Computed values

Co3GaSc2 in R-3m, no. 166 by DFT (LDA) (remark: without LO-TO splitting) → highest phonon wavenumber at q = 0 (without LO–TO splitting) 371 cm⁻¹
PtAu3 in C2/m by SevenNet-l3i5 (machine-learned potential) (remark: without LO-TO splitting) → highest phonon wavenumber at q = 0 (without LO–TO splitting) 130 cm⁻¹
Cl2SeZn2 in P-3m1, no. 164, cell parameters taken from Zn2SCl2 by HSE06+D3 (remark: without LO-TO splitting) → highest phonon wavenumber at q = 0 (without LO–TO splitting) 283 cm⁻¹
AlCa2O6Sb in C2/m, no. 12 by DFT-HSE06 (remark: without LO-TO splitting) → highest phonon wavenumber at q = 0 (without LO–TO splitting) 816 cm⁻¹